Relaxed structures from a DFT study of these cases:
- a regular As-As bond with added NH near the interface of Al2O3 on As-terminated GaAs(001)
- a regular As-As bond near the interface of Al2O3 on As-terminated GaAs(001)

They can include metastable forms and reference structures, such as a clean host or a free molecule. Learned potentials proposed many of the starting structures, and made any amorphous part.

A periodic cell (Al56As56Ga48H5NO78, charge -2), relaxed in HSE06:
244
Lattice="11.3358 0 0 0 11.3358 0 -0.0883 -0.3394 31.3893" pbc="T T T"
As 9.642 3.443 0.022
As 3.654 3.533 0.226
As 1.156 6.518 0.26
As 7.544 7.283 0.28
As 0.895 0.371 0.363
H 0.09 5.459 0.492
As 10.346 10.012 0.529
As 4.875 10.12 0.72
As 6.571 0.552 0.909
Ga 8.596 5.258 1.362
Ga 11.199 2.491 1.583
Ga 5.397 2.665 1.718
Ga 2.737 5.254 1.678
Ga 0.059 8.052 1.79
Ga 5.924 8.143 1.858
Ga 2.78 10.99 1.865
Ga 8.602 10.915 2.061
As 7.107 3.937 2.982
As 4.274 6.705 3.041
As 1.354 3.815 3.132
As 9.868 6.647 3.098
As 1.473 9.454 3.238
As 4.159 1.136 3.26
As 9.977 1.135 3.271
As 7.178 9.503 3.433
Ga 5.692 5.288 4.486
Ga 11.309 5.259 4.54
Ga 8.451 2.537 4.559
Ga 2.909 8.037 4.606
Ga 0.038 10.944 4.617
Ga 5.643 11.003 4.646
Ga 2.749 2.51 4.671
Ga 8.589 8.008 4.705
As 7.103 1.074 6.012
As 4.277 3.906 5.988
As 9.902 3.882 6.018
As 1.448 6.635 5.986
As 7.077 6.636 6.037
As 4.269 9.51 6.029
As 9.992 9.505 6.044
As 1.416 1.016 6.071
Ga 5.677 2.476 7.426
Ga 0.087 8.083 7.434
Ga 8.533 10.945 7.42
Ga -0.021 2.441 7.454
Ga 2.867 5.273 7.457
Ga 8.506 5.257 7.475
Ga 5.701 8.1 7.457
Ga 2.855 10.925 7.462
As 4.292 1.022 8.833
As 9.967 6.69 8.828
As 9.932 1.004 8.879
As 1.439 3.841 8.858
As 7.099 3.836 8.883
As 4.29 6.681 8.887
As 1.476 9.483 8.881
As 7.133 9.525 8.853
Ga 2.868 2.409 10.273
Ga 8.508 2.414 10.312
Ga 0.027 5.28 10.276
Ga 5.707 5.256 10.323
Ga 2.907 8.102 10.338
Ga 8.572 8.096 10.269
Ga 0.029 10.888 10.28
Ga 5.717 10.962 10.274
As 1.478 0.945 11.66
As 7.113 0.998 11.747
As 4.295 3.799 11.703
As 9.918 3.878 11.674
As 1.454 6.677 11.706
As 7.184 6.673 11.692
As 4.36 9.534 11.718
As 9.959 9.485 11.728
Ga 0.013 2.393 12.973
Ga 2.867 5.224 13.098
Ga 5.848 8.138 13.121
Ga 5.706 2.418 13.208
Ga 8.53 5.256 13.211
Ga 0.055 8.078 13.174
Ga 2.92 10.92 13.158
Ga 8.524 10.881 13.167
As 9.907 1.085 14.426
As 1.442 3.711 14.389
As 4.39 6.682 14.379
As 4.326 0.962 14.626
As 7.078 3.874 14.641
As 10.035 6.614 14.629
As 1.501 9.492 14.56
As 7.224 9.456 14.705
Ga 0.186 -0.09 15.779
Ga -0.037 4.913 15.933
Ga 3.071 8.043 15.888
Ga 8.533 2.415 16.015
Ga 2.885 2.462 15.961
Ga 5.61 5.346 16.037
Ga 5.694 10.836 16.13
Ga 8.719 8.015 16.178
As 2.046 5.94 16.916
As 10.395 9.695 17.285
As 1.381 1.214 17.412
As 3.825 4.281 17.372
As 7.167 0.938 17.452
As 10.044 3.581 17.497
H 6.111 2.023 17.626
As 7.084 6.736 17.595
As 4.333 9.241 17.575
H 0.996 8.255 17.745
N 0.788 9.195 18.064
Al 2.285 10.43 18.07
H 1.708 6.279 18.346
Al 8.596 5.138 18.663
Al 9.753 9.966 19.579
O 9.645 6.054 19.732
Al 6.272 7.625 19.829
O 2.172 10.501 19.899
O 10.544 8.414 20.007
O 4.846 6.546 20.148
O 2.046 7.605 20.121
Al 0.898 9.119 20.106
O 8.09 10.13 20.073
O 8.116 4.196 20.162
O 5.947 1.357 20.303
O 2.706 2.101 20.325
Al 7.303 0.278 20.541
Al 1.384 0.687 20.493
Al 3.801 7.988 20.482
O 11.024 10.861 20.482
O 8.437 1.612 20.61
O 5.322 3.689 20.595
O 0.269 2.093 20.702
Al 4.423 2.163 20.686
Al 7.026 2.92 20.736
O 0.313 4.728 20.666
Al 1.489 6.044 20.828
O 7.701 7.69 20.831
O 5.343 8.896 20.807
O 2.768 4.827 20.869
Al 1.531 3.404 20.981
Al 9.822 4.727 20.963
Al 9.454 7.387 20.955
Al 4.506 5.136 21.184
Al 10.027 1.699 21.361
Al 7.728 9.235 21.835
O 0.912 9.173 21.979
O 9.711 3.312 22.162
O 9.657 6.053 22.192
O 3.525 7.896 22.241
O 9.453 8.995 22.19
O 7.234 10.969 22.239
O 1.732 0.646 22.31
O 4.325 1.748 22.426
Al 10.804 10.184 22.364
O 1.207 6.499 22.542
O 10.122 0.505 22.645
O 6.932 2.84 22.608
O 4.838 5.334 22.845
Al 4.961 8.803 22.84
O 1.478 3.51 22.92
Al 1.928 8.105 22.9
Al 3.351 0.383 23.02
O 4.139 10.271 23.148
O 6.713 8.569 23.186
Al 8.499 3.066 23.404
Al 1.339 1.863 23.584
Al 5.518 2.336 23.558
Al 1.283 5.145 23.679
Al 7.555 0.21 23.863
Al 9.495 5.92 23.899
O 11.155 10.336 24.183
O 8.59 1.601 24.328
O 8.45 4.508 24.387
O 6.002 0.845 24.463
O 2.719 1.149 24.509
Al 4.618 5.233 24.546
O 8.765 7.379 24.484
Al 10.053 0.464 24.559
O 11.06 5.355 24.641
O 2.678 5.637 24.626
O 2.014 8.629 24.602
O -0.02 1.848 24.656
O 4.885 8.123 24.677
O 8.677 10.46 24.682
O 4.95 3.424 24.784
Al 6.688 7.686 24.758
O 6.309 5.985 25.148
Al 9.11 8.884 25.322
Al 0.749 9.605 25.41
Al 3.575 8.874 25.555
Al 7.503 4.912 25.855
Al 5.516 0.225 26.048
O 4.116 10.5 26.031
Al 2.764 0.556 26.184
O 7.532 8.529 26.238
O 10.717 8.763 26.289
Al -0.006 2.019 26.419
Al 10.802 5.101 26.424
Al 2.683 6.002 26.372
O 10.275 0.595 26.55
O 4.12 5.027 26.461
O 1.647 10.571 26.482
Al 4.728 3.382 26.587
O 9.017 5.601 26.65
O 4.442 1.505 26.782
O 1.723 1.981 26.819
O 6.53 3.796 26.912
O 3.146 7.689 26.859
O 6.911 -0.038 26.956
O 10.628 3.489 27.046
O 1.072 5.63 26.982
Al 7.698 8.413 27.954
Al 11.1 8.711 28.073
Al 10.329 0.359 28.294
O 3.75 3.144 28.388
Al 8.839 5.648 28.424
O 7.43 6.75 28.482
Al 1.769 2.4 28.557
O 9.394 8.606 28.597
Al 6.927 0.128 28.656
Al 4.442 1.408 28.698
Al 6.765 3.578 28.684
O 1.031 7.65 28.652
Al 2.948 7.741 28.656
O 0.132 10.345 28.721
O 11.249 1.782 28.775
O 10.531 5.504 28.819
O 8.408 4.043 28.907
Al 1.024 5.771 28.887
O 5.127 -0.225 29.017
O 2.666 0.9 29.04
O 6.224 1.928 28.967
O 2.899 5.932 29.002
O 8.79 0.033 29.117
Al 10.607 3.559 29.078
O 1.114 3.925 29.168
O 4.836 7.805 29.235
O 7.113 9.532 29.225
O 5.629 4.881 29.348
O 2.932 9.438 29.334
Al 1.74 10.759 29.481
Al 3.878 4.51 29.552
Al 6.095 6.579 29.691
Al 4.735 9.547 29.706
Al 8.811 9.733 29.918
H 6.869 0.386 30.847

A periodic cell (Al56As56Ga48H5NO78, charge +2), relaxed in HSE06:
244
Lattice="11.3358 0 0 0 11.3358 0 -0.0883 -0.3394 31.3893" pbc="T T T"
As 3.576 3.537 0.265
As 10.302 4.316 0.262
As 0.873 6.33 0.308
As 7.51 7.408 0.33
As 0.839 0.412 0.382
As 10.308 10.047 0.563
As 4.811 10.178 0.725
As 6.511 0.585 0.922
H 0.163 5.113 1.226
Ga 8.447 5.529 1.627
Ga 11.317 2.496 1.736
Ga 5.318 2.672 1.748
Ga 2.725 5.231 1.76
Ga 11.262 8.071 1.837
Ga 5.841 8.231 1.885
Ga 2.729 11.034 1.897
Ga 8.527 10.94 2.074
As 7.028 3.973 2.988
As 4.19 6.786 3.046
As 1.409 9.473 3.22
As 4.1 1.171 3.3
As 9.876 1.21 3.253
As 1.358 3.861 3.27
As 9.806 6.76 3.268
As 7.103 9.564 3.466
Ga 5.613 5.362 4.498
Ga 8.384 2.614 4.597
Ga 11.256 5.31 4.639
Ga 2.832 8.099 4.641
Ga 11.313 11 4.595
Ga 5.582 11.06 4.684
Ga 2.745 2.527 4.773
Ga 8.486 8.129 4.818
As 7.031 1.15 6.026
As 4.233 3.985 6.019
As 1.382 6.713 6.023
As 4.186 9.579 6.039
As 1.332 1.056 6.081
As 9.822 3.938 6.053
As 6.98 6.699 6.059
As 9.923 9.622 6.071
Ga -0.005 8.166 7.448
Ga 11.239 2.489 7.472
Ga 5.618 2.551 7.453
Ga 2.795 5.34 7.484
Ga 8.419 5.327 7.496
Ga 5.596 8.166 7.47
Ga 2.777 10.986 7.484
Ga 8.455 11.041 7.453
As 4.205 1.111 8.834
As 9.877 6.768 8.827
As 7.03 9.602 8.836
As 9.848 1.091 8.902
As 1.355 3.905 8.852
As 7.022 3.914 8.899
As 4.196 6.76 8.897
As 1.379 9.56 8.878
Ga 8.455 8.172 10.242
Ga 2.783 2.497 10.281
Ga 8.432 2.51 10.327
Ga 5.623 5.343 10.311
Ga 11.269 5.337 10.264
Ga 2.775 8.162 10.322
Ga 5.628 11.045 10.259
Ga 11.284 10.969 10.277
As 1.371 1.052 11.655
As 7.037 1.075 11.728
As 4.2 3.922 11.697
As 9.822 3.977 11.693
As 1.353 6.721 11.698
As 7.081 6.753 11.682
As 4.201 9.635 11.655
As 9.85 9.557 11.672
Ga 11.246 2.485 12.984
Ga 5.671 8.241 12.994
Ga 5.631 2.532 13.128
Ga 2.785 5.327 13.136
Ga 11.208 8.088 13.088
Ga 2.771 10.986 13.122
Ga 8.496 10.991 13.128
Ga 8.428 5.357 13.223
As 1.356 3.793 14.404
As 4.319 6.828 14.415
As 1.27 9.538 14.429
As 4.181 1.12 14.537
As 9.895 1.131 14.464
As 7.096 9.488 14.528
As 6.994 3.923 14.633
As 9.891 6.729 14.663
Ga 5.987 -0.038 15.653
Ga 2.794 8.167 15.734
Ga 11.236 5.048 15.903
Ga -0.019 11.052 15.898
Ga 2.751 2.539 16.008
Ga 8.512 2.494 16.002
Ga 5.487 5.349 16.002
Ga 8.56 8.223 16.152
As 1.946 6.094 16.926
As 9.433 10.231 17.139
As 1.627 0.807 17.388
As 3.694 4.394 17.393
As 7.008 1.1 17.492
H 5.858 2.15 17.527
As 10.124 3.566 17.461
As 7.065 6.678 17.489
As 2.95 10.04 17.467
H 0.921 8.809 17.673
H 1.593 6.481 18.334
N 1.561 9.223 18.338
Al 8.712 5.185 18.575
Al 10.033 9.873 19.4
Al 4.261 10.291 19.562
O 9.748 6.084 19.672
Al 6.409 7.384 19.714
O 10.81 8.357 19.943
O 5.07 8.722 19.98
O 5.388 0.294 20.084
O 8.205 4.304 20.126
Al 1.227 9.074 20.145
O 8.393 10.128 20.143
O 2.744 1.996 20.283
O 2.284 7.404 20.288
Al 7.273 0.099 20.406
O 5.494 3.222 20.421
O 2.71 10.485 20.373
O 0.032 10.703 20.422
Al 1.497 0.571 20.477
O 5.163 6.236 20.455
O 8.261 1.572 20.554
Al 4.454 1.774 20.587
O 0.283 1.972 20.638
O 0.383 4.628 20.629
Al 3.971 7.525 20.698
Al 7.264 3.047 20.804
O 2.87 4.651 20.84
Al 1.586 5.885 20.836
O 7.745 7.73 20.792
Al 1.556 3.262 20.947
Al 9.908 4.742 20.903
Al 9.595 7.415 20.887
Al 4.619 4.675 21.131
Al 10.009 1.631 21.274
Al 7.893 9.203 21.878
O 9.698 3.245 22.044
O 1.096 9.057 22.016
O 9.743 6.038 22.146
O 9.609 8.871 22.174
O 7.202 10.883 22.171
O 1.761 0.64 22.336
Al 10.966 10.086 22.284
O 4.43 1.638 22.353
O 3.815 7.725 22.431
O 10.135 0.372 22.494
O 1.344 6.378 22.536
O 7.025 2.868 22.581
O 4.876 4.474 22.85
O 1.499 3.457 22.91
Al 2.091 7.964 22.914
Al 3.392 0.36 23.022
O 6.701 8.498 23.189
O 4.108 10.209 23.169
Al 4.961 8.781 23.301
Al 5.466 2.583 23.439
Al 8.584 3.032 23.393
Al 1.388 1.826 23.587
Al 1.341 5.068 23.695
Al 7.53 0.21 23.786
Al 9.546 5.915 23.857
O 11.214 10.271 24.134
O 8.665 1.532 24.233
O 8.511 4.484 24.343
Al 10.077 0.368 24.426
O 6.035 0.925 24.391
O 2.782 1.156 24.516
O 8.771 7.35 24.476
O -0.013 1.76 24.59
Al 4.641 5.031 24.566
O 11.11 5.356 24.63
O 2.814 5.555 24.573
O 2.079 8.444 24.619
O 8.678 10.404 24.579
Al 6.768 7.644 24.828
O 5.046 3.321 24.965
O 6.301 5.911 25.016
O 4.96 8.21 24.974
Al 9.154 8.869 25.311
Al 0.8 9.475 25.337
Al 7.511 4.858 25.795
Al 3.496 8.999 25.767
Al 5.625 0.354 26.011
O 4.266 10.582 26.041
Al 2.87 0.507 26.172
Al 0.007 1.936 26.338
Al 2.772 6.037 26.312
O 7.618 8.492 26.271
O 10.764 8.723 26.281
O 1.919 10.308 26.345
Al 10.841 5.117 26.423
O 10.332 0.509 26.541
O 4.165 5.022 26.509
O 8.993 5.54 26.605
Al 4.777 3.383 26.725
O 7.007 0.059 26.941
O 4.491 1.525 26.853
O 1.706 1.807 26.852
O 10.684 3.446 26.934
O 1.17 5.62 26.91
O 6.607 3.842 26.998
O 3.163 7.674 26.954
Al 7.763 8.378 27.985
Al 11.153 8.693 28.083
Al 10.35 0.329 28.293
O 3.783 3.141 28.449
Al 8.852 5.595 28.368
O 7.484 6.711 28.53
Al 6.967 0.115 28.643
Al 1.779 2.346 28.565
O 10.584 5.487 28.576
O 9.45 8.608 28.623
Al 4.483 1.387 28.733
Al 6.862 3.552 28.746
O 1.046 7.598 28.715
Al 2.98 7.702 28.74
O 0.222 10.346 28.68
O 11.178 1.797 28.826
Al 10.622 3.554 28.846
Al 1.082 5.723 28.784
O 5.173 -0.244 29.015
O 6.275 1.922 29.024
O 8.574 3.95 28.97
O 8.821 0.028 29.15
O 2.694 0.886 29.105
O 1.106 3.9 29.062
O 2.903 5.911 29.155
O 7.145 9.514 29.215
O 4.864 7.782 29.284
O 5.705 4.845 29.435
O 2.954 9.416 29.38
Al 1.776 10.743 29.548
Al 3.929 4.491 29.632
Al 6.13 6.569 29.738
Al 4.77 9.537 29.72
Al 8.825 9.725 29.939
H 6.799 0.423 30.858

A periodic cell (Al56As56Ga48H5NO78), relaxed in HSE06:
244
Lattice="11.3358 0 0 0 11.3358 0 -0.0883 -0.3394 31.3893" pbc="T T T"
As 9.635 3.438 0.029
As 3.648 3.503 0.25
As 1.139 6.492 0.268
As 7.569 7.308 0.281
As 0.892 0.38 0.379
H 0.077 5.44 0.54
As 10.366 10.01 0.55
As 4.885 10.134 0.728
As 6.584 0.559 0.913
Ga 8.613 5.275 1.353
Ga 11.202 2.508 1.585
Ga 5.411 2.669 1.718
Ga 2.745 5.256 1.67
Ga 0.073 8.055 1.788
Ga 5.935 8.16 1.851
Ga 2.791 11.005 1.864
Ga 8.612 10.922 2.059
As 7.114 3.959 2.965
As 4.28 6.72 3.018
As 1.357 3.831 3.124
As 9.875 6.662 3.091
As 1.481 9.467 3.227
As 9.98 1.15 3.261
As 4.165 1.152 3.256
As 7.182 9.52 3.428
Ga 8.454 2.559 4.529
Ga 5.696 5.309 4.456
Ga 11.314 5.278 4.518
Ga 2.752 2.53 4.65
Ga 2.919 8.053 4.577
Ga 0.042 10.96 4.59
Ga 5.647 11.024 4.622
Ga 8.595 8.026 4.685
As 1.411 1.042 6.042
As 7.103 1.102 5.982
As 4.277 3.935 5.96
As 9.904 3.902 5.987
As 1.451 6.661 5.957
As 7.075 6.66 6.008
As 4.267 9.535 5.997
As 9.991 9.531 6.019
Ga 5.677 2.506 7.378
Ga 11.311 2.468 7.412
Ga 2.869 5.307 7.415
Ga 8.509 5.28 7.421
Ga 0.09 8.112 7.387
Ga 5.699 8.131 7.405
Ga 2.854 10.957 7.408
Ga 8.529 10.976 7.375
As 9.92 1.038 8.84
As 4.286 1.055 8.783
As 1.437 3.877 8.813
As 7.1 3.87 8.834
As 4.286 6.728 8.843
As 9.964 6.717 8.774
As 1.474 9.524 8.83
As 7.12 9.559 8.808
Ga 2.874 2.455 10.203
Ga 0.025 5.319 10.21
Ga 5.719 5.309 10.241
Ga 8.561 8.121 10.187
Ga 0.022 10.923 10.209
Ga 5.697 10.993 10.209
Ga 8.49 2.446 10.255
Ga 2.905 8.16 10.272
As 1.471 0.992 11.583
As 4.312 3.865 11.62
As 9.904 3.923 11.611
As 1.448 6.739 11.633
As 7.176 6.722 11.64
As 9.94 9.509 11.643
As 7.08 1.032 11.69
As 4.348 9.581 11.685
Ga 0.009 2.438 12.875
Ga 2.911 5.324 12.976
Ga 8.485 10.877 13.049
Ga 5.683 2.478 13.125
Ga 8.521 5.297 13.131
Ga 0.028 8.119 13.082
Ga 5.846 8.187 13.068
Ga 2.889 10.984 13.083
As 1.469 3.81 14.219
As 9.881 1.085 14.273
As 4.4 6.735 14.349
As 1.452 9.546 14.475
As 4.264 1.067 14.551
As 7.085 3.916 14.582
As 10.003 6.666 14.572
As 7.213 9.508 14.659
Ga 0.068 -0.107 15.68
Ga 2.839 2.634 15.847
Ga 0.084 5.034 15.767
Ga 3.07 8.177 15.779
Ga 8.523 2.351 15.863
Ga 5.597 5.341 15.987
Ga 5.703 10.997 15.991
Ga 8.707 8.059 16.141
As 2.071 6.057 16.872
As 1.152 1.435 17.236
As 10.206 3.519 17.244
As 10.333 9.737 17.308
As 7.205 0.981 17.396
As 3.789 4.347 17.356
As 4.244 9.547 17.373
As 7.145 6.643 17.534
H 6.205 2.114 17.606
H 1.01 8.356 17.638
N 0.742 9.244 18.052
Al 2.132 10.547 18.075
H 1.626 6.335 18.286
Al 8.665 5.044 18.712
Al 9.733 9.926 19.642
O 9.667 5.989 19.762
Al 6.298 7.546 19.794
O 2.106 10.553 19.867
O 10.553 8.368 20.009
O 8.18 4.075 20.13
O 2.106 7.589 20.149
Al 0.905 9.083 20.118
O 8.065 10.068 20.1
O 4.895 6.457 20.202
O 5.952 1.279 20.312
O 2.706 2.049 20.361
O 5.317 8.898 20.395
O 10.992 10.835 20.534
Al 7.282 0.191 20.625
Al 1.378 0.669 20.615
O 8.436 1.519 20.648
O 5.352 3.62 20.592
Al 3.877 7.912 20.55
O 0.26 2.063 20.714
Al 4.437 2.101 20.713
O 0.339 4.693 20.679
Al 7.049 2.837 20.751
Al 1.531 6.005 20.838
O 7.694 7.618 20.848
O 2.793 4.773 20.877
Al 1.547 3.37 21.032
Al 9.864 4.679 21.03
Al 9.46 7.346 20.987
Al 4.536 5.053 21.222
Al 10.027 1.629 21.404
Al 7.693 9.146 21.883
O 0.931 9.146 21.982
O 9.719 3.257 22.189
O 9.668 6.015 22.227
O 9.441 8.933 22.192
O 3.6 7.89 22.298
O 7.221 10.88 22.301
O 1.733 0.641 22.389
Al 10.793 10.126 22.409
O 4.341 1.742 22.458
O 1.247 6.464 22.543
O 6.954 2.796 22.619
O 10.127 0.451 22.695
O 4.826 5.245 22.885
Al 1.954 8.07 22.908
O 1.473 3.492 22.956
Al 3.366 0.401 23.086
O 4.132 10.28 23.149
O 6.623 8.473 23.206
Al 4.875 8.77 23.175
Al 8.51 3.028 23.446
Al 5.539 2.326 23.594
Al 1.35 1.862 23.67
Al 1.283 5.136 23.724
Al 7.568 0.175 23.908
Al 9.481 5.9 23.947
O 11.155 10.267 24.215
O 8.605 1.562 24.363
O 8.433 4.483 24.404
O 6.021 0.831 24.49
O 8.738 7.369 24.502
Al 10.066 0.416 24.613
O 2.743 1.153 24.569
Al 4.604 5.177 24.592
O 2.014 8.539 24.608
O -0.018 1.807 24.713
O 11.058 5.354 24.673
O 2.685 5.613 24.659
O 8.681 10.411 24.711
O 4.97 3.39 24.834
Al 6.683 7.661 24.848
O 4.854 8.179 24.876
O 6.29 5.963 25.177
Al 9.113 8.848 25.382
Al 0.746 9.502 25.422
Al 3.461 8.949 25.738
Al 7.49 4.884 25.885
Al 5.579 0.258 26.11
O 4.2 10.529 26.08
Al 2.819 0.512 26.231
O 7.537 8.51 26.287
O 10.721 8.707 26.332
Al 2.689 5.99 26.412
O 1.83 10.365 26.423
Al -0.011 1.968 26.49
O 4.12 5.005 26.491
Al 10.806 5.085 26.475
O 10.306 0.507 26.574
Al 4.734 3.366 26.645
O 9.006 5.582 26.654
O 4.473 1.509 26.831
O 1.723 1.869 26.869
O 3.112 7.666 26.942
O 6.987 -0.001 26.995
O 6.531 3.78 26.955
O 1.086 5.6 27.011
O 10.623 3.459 27.051
Al 7.699 8.387 28.005
Al 11.106 8.667 28.131
Al 10.332 0.299 28.333
O 3.739 3.124 28.424
Al 8.835 5.626 28.433
O 7.425 6.719 28.5
Al 1.779 2.363 28.598
O 9.394 8.584 28.64
Al 6.947 0.119 28.701
Al 4.454 1.392 28.749
Al 6.777 3.557 28.729
O 1.03 7.611 28.717
Al 2.945 7.702 28.738
O 0.182 10.314 28.713
O 11.232 1.75 28.761
O 10.533 5.481 28.789
O 8.427 4.014 28.916
Al 1.028 5.731 28.925
O 5.143 -0.248 29.016
O 6.23 1.913 29.02
O 2.681 0.866 29.084
Al 10.588 3.528 29.083
O 2.901 5.894 29.055
O 8.803 -0.011 29.17
O 1.097 3.884 29.184
O 4.838 7.774 29.274
O 7.1 9.507 29.26
O 5.638 4.853 29.391
O 2.948 9.41 29.381
Al 1.76 10.726 29.543
Al 3.886 4.481 29.599
Al 6.099 6.554 29.723
Al 4.764 9.524 29.721
Al 8.794 9.688 29.98
H 6.874 0.4 30.851

A periodic cell (Al56As56Ga48H4O78), relaxed in r2SCAN:
242
Lattice="11.3358 0 0 0 11.3358 0 -0.0883 -0.3394 31.3893" pbc="T T T"
As 9.634 3.44 0.045
As 3.648 3.519 0.254
As 1.149 6.525 0.279
As 7.543 7.276 0.305
As 0.897 0.386 0.369
H 0.08 5.469 0.504
As 10.339 10.008 0.552
As 4.864 10.127 0.732
As 6.572 0.565 0.921
Ga 8.585 5.253 1.378
Ga 11.186 2.483 1.595
Ga 5.387 2.659 1.735
Ga 2.722 5.252 1.685
Ga 0.048 8.058 1.804
Ga 5.911 8.154 1.862
Ga 2.769 11 1.87
Ga 8.591 10.918 2.068
As 7.085 3.947 2.989
As 4.254 6.715 3.035
As 1.33 3.824 3.135
As 9.852 6.655 3.103
As 1.459 9.466 3.24
As 4.136 1.145 3.271
As 9.954 1.141 3.278
As 7.16 9.512 3.437
Ga 8.426 2.547 4.549
Ga 5.664 5.302 4.474
Ga 11.285 5.269 4.532
Ga 2.886 8.045 4.592
Ga 0.016 10.95 4.61
Ga 5.62 11.012 4.637
Ga 2.721 2.522 4.662
Ga 8.566 8.016 4.696
As 7.069 1.091 5.996
As 4.241 3.925 5.973
As 9.87 3.898 6.002
As 1.414 6.654 5.97
As 7.045 6.653 6.02
As 4.236 9.526 6.01
As 9.96 9.517 6.031
As 1.382 1.034 6.057
Ga 5.638 2.493 7.395
Ga 11.276 2.457 7.427
Ga 2.827 5.293 7.427
Ga 8.47 5.273 7.443
Ga 0.046 8.095 7.41
Ga 5.663 8.119 7.423
Ga 2.821 10.944 7.429
Ga 8.497 10.963 7.388
As 4.248 1.046 8.802
As 9.881 1.03 8.847
As 1.393 3.868 8.824
As 7.055 3.86 8.844
As 4.239 6.714 8.847
As 9.92 6.704 8.802
As 1.428 9.513 8.839
As 7.087 9.548 8.815
Ga 2.823 2.442 10.225
Ga -0.025 5.291 10.243
Ga 8.516 8.116 10.221
Ga -0.019 10.916 10.229
Ga 5.671 10.982 10.229
Ga 8.449 2.436 10.268
Ga 5.66 5.288 10.257
Ga 2.848 8.135 10.284
As 1.415 0.995 11.603
As 4.248 3.853 11.641
As 9.852 3.892 11.639
As 1.399 6.709 11.649
As 7.104 6.706 11.64
As 7.051 1.028 11.705
As 9.902 9.513 11.66
As 4.291 9.569 11.661
Ga 11.278 2.404 12.949
Ga 2.834 5.284 13.03
Ga 5.639 2.467 13.141
Ga 8.459 5.287 13.144
Ga -0.016 8.1 13.102
Ga 5.753 8.165 13.067
Ga 8.472 10.901 13.094
Ga 2.852 10.975 13.081
As 1.377 3.79 14.296
As 9.877 1.047 14.392
As 4.311 6.726 14.37
As 1.428 9.548 14.446
As 9.892 6.694 14.548
As 4.22 1.057 14.552
As 6.997 3.927 14.593
As 7.132 9.495 14.592
Ga 11.285 5.074 15.796
Ga 2.931 8.143 15.814
Ga -0.001 11.06 15.839
Ga 8.448 2.361 15.905
Ga 2.78 2.586 15.904
Ga 5.505 5.354 16.041
Ga 5.668 10.953 15.962
Ga 8.614 8.143 16.138
As 1.925 6.096 16.92
As 10.44 9.347 17.225
As 1.243 1.249 17.303
As 9.961 3.689 17.258
As 7.118 0.957 17.404
As 3.679 4.363 17.393
As 4.354 9.351 17.369
As 7.056 6.718 17.53
H 6.069 2.056 17.588
Al 2.563 10.733 18.085
H 1.477 6.416 18.323
Al 8.589 5.15 18.712
Al 9.909 9.887 19.486
O 9.675 6.042 19.737
Al 6.348 7.569 19.825
O 2.152 10.448 19.79
O 10.775 8.344 20.04
O 8.268 10.111 20.089
O 8.15 4.161 20.159
O 4.939 6.468 20.212
O 2.16 7.624 20.187
O 5.987 1.264 20.316
O 2.728 2.017 20.309
Al 1.027 9.098 20.371
Al 7.376 0.207 20.548
Al 1.364 0.651 20.535
O 11.155 10.762 20.525
O 8.471 1.584 20.608
O 5.356 3.612 20.552
Al 3.922 7.902 20.593
O 5.377 8.898 20.557
O 0.27 2.069 20.686
Al 4.461 2.083 20.686
Al 7.06 2.862 20.735
O 0.346 4.706 20.656
O 2.806 4.782 20.848
Al 1.539 6.02 20.822
O 7.789 7.676 20.816
Al 1.563 3.371 20.982
Al 9.862 4.715 20.991
Al 9.56 7.381 20.975
Al 4.553 5.042 21.196
Al 10.038 1.697 21.402
Al 7.816 9.191 21.857
O 1.041 9.173 22.147
O 9.734 3.303 22.185
O 9.718 6.04 22.21
O 9.552 8.931 22.203
O 7.295 10.909 22.248
O 1.753 0.627 22.327
O 3.652 7.856 22.345
O 4.337 1.759 22.438
Al 10.857 10.16 22.447
O 1.277 6.469 22.543
O 6.96 2.817 22.605
O 10.168 0.479 22.655
O 1.5 3.486 22.921
O 4.847 5.214 22.865
Al 2.036 8.026 23.02
Al 3.379 0.392 23.052
Al 4.991 8.803 23.061
O 4.199 10.295 23.085
O 6.739 8.505 23.175
Al 8.514 3.055 23.433
Al 1.352 1.847 23.623
Al 5.543 2.33 23.573
Al 1.311 5.12 23.706
Al 7.575 0.177 23.88
Al 9.522 5.911 23.924
O 11.197 10.332 24.244
O 8.609 1.574 24.331
O 8.468 4.502 24.402
O 6.018 0.819 24.462
O 2.736 1.133 24.537
O 8.779 7.377 24.496
Al 10.073 0.451 24.613
Al 4.641 5.181 24.578
O 2.706 5.655 24.643
O -0.012 1.846 24.685
O 11.091 5.357 24.66
O 2.08 8.605 24.693
O 8.706 10.422 24.683
O 4.983 3.386 24.826
Al 6.767 7.658 24.8
O 4.955 8.184 24.796
O 6.325 5.966 25.154
Al 9.149 8.866 25.378
Al 0.789 9.589 25.475
Al 3.606 8.871 25.7
Al 7.521 4.894 25.884
Al 5.554 0.232 26.076
O 4.15 10.511 26.059
Al 2.793 0.564 26.232
O 7.57 8.516 26.272
O 10.749 8.735 26.331
Al 2.71 5.986 26.412
Al 0.001 2.014 26.463
O 4.144 5.007 26.478
Al 10.822 5.109 26.458
O 1.694 10.558 26.539
O 10.286 0.567 26.56
Al 4.75 3.364 26.636
O 9.028 5.618 26.657
O 4.467 1.5 26.813
O 1.739 1.988 26.837
O 6.555 3.784 26.945
O 3.184 7.657 26.937
O 6.961 -0.032 26.97
O 10.616 3.49 27.047
O 1.101 5.614 27.01
Al 7.701 8.396 27.993
Al 11.11 8.678 28.131
Al 10.334 0.33 28.314
O 3.763 3.136 28.42
Al 8.852 5.658 28.438
O 7.424 6.729 28.5
Al 1.777 2.398 28.585
O 9.397 8.582 28.636
Al 6.947 0.125 28.679
Al 4.455 1.399 28.738
Al 6.804 3.562 28.72
O 1.054 7.629 28.698
Al 2.968 7.713 28.733
O 0.144 10.325 28.742
O 11.243 1.773 28.756
O 10.544 5.514 28.817
O 8.459 4.027 28.903
Al 1.038 5.75 28.931
O 5.142 -0.237 29.015
O 6.245 1.917 28.996
O 8.799 0.013 29.145
O 2.675 0.889 29.054
Al 10.575 3.55 29.086
O 2.917 5.9 29.05
O 1.095 3.909 29.195
O 4.848 7.784 29.279
O 7.106 9.518 29.256
O 5.658 4.854 29.382
O 2.952 9.428 29.361
Al 1.755 10.743 29.5
Al 3.906 4.489 29.6
Al 6.105 6.557 29.727
Al 4.764 9.538 29.726
Al 8.808 9.715 29.959
H 6.862 0.405 30.858
